Simulation summary

We ran DFT-r2SCAN on η-AuSn4 (space group Ccce) (-1% biaxial strain in the (001) plane) and found that its longest Sn–neighbour distance in the first coordination sphere is 3.051 Å and its lattice strain perpendicular to the (001) planes is 0.786 %.
When HfSnPt2Se8 (space group P2/m) (+0.75% biaxial strain in the (001) plane) is calculated with r2SCAN+rVV10, the longest Sn–neighbour distance in the first coordination sphere is 2.708 Å and the lattice strain perpendicular to the (001) planes is -0.867 %.
When Ba3Zn2Sn4 (space group C2/m) (-1% (001) biaxial strain) is calculated with DFT-r2SCAN, the longest Sn–neighbour distance in the first coordination sphere is 2.913 Å and the lattice strain perpendicular to the (001) planes is 0.500 %.
We ran DFT-PBEsol on ordered Cs0.5Rb1.5CuSn (space group Pm) (+0.5% (010) biaxial strain) and found that its longest Sn–neighbour distance in the first coordination sphere is 2.497 Å and its lattice strain perpendicular to the (010) planes is -0.255 %.
When SiSn (space group Cm) (-1.5% biaxial strain in the (001) plane) is calculated with DFT-r2SCAN, the longest Sn–neighbour distance in the first coordination sphere is 2.815 Å and the lattice strain perpendicular to the (001) planes is 0.946 %.
When Cu4Cd2SnSiS2Se6 (space group Cm) (+1% uniaxial strain along [001]) is calculated with DFT-HSE06, the longest Sn–neighbour distance in the first coordination sphere is 2.535 Å and the mean lateral strain ε_lat is -0.381 %.
We ran DFT-r2SCAN on SnPt3Te8 (space group P2/m) (-3% (010) biaxial strain) and found that its longest Sn–neighbour distance in the first coordination sphere is 2.938 Å and its lattice strain perpendicular to the (010) planes is 1.582 %.
When Fe5Sn2Si (space group Cmmm) is calculated with DFT-PBEsol (remark: not the ground state), the longest Sn–neighbour distance in the first coordination sphere is 3.052 Å.
We ran r2SCAN+rVV10 on SnC2N2Se2 (space group P-1) (at 2 GPa) and found that its longest Sn–neighbour distance in the first coordination sphere is 2.301 Å and its ΔV/V_0 is -9.056 %.
When ZrTaSnS6 (space group Cm) (+0.5% biaxial strain in the (001) plane) is calculated with r2SCAN+D3(BJ), the longest Sn–neighbour distance in the first coordination sphere is 2.632 Å and the lattice strain perpendicular to the (001) planes is -0.366 %.
We ran DFT-r2SCAN on ordered Sn2Ge0.5Si0.5C (space group Pm) (2 GPa) and found that its longest Sn–neighbour distance in the first coordination sphere is 2.838 Å and its ΔV/V_0 is -3.348 %.
We ran DFT-r2SCAN on Hf2SnO (space group Fdd2) (2 GPa) and found that its longest Sn–neighbour distance in the first coordination sphere is 3.310 Å and its ΔV/V_0 is -1.436 %.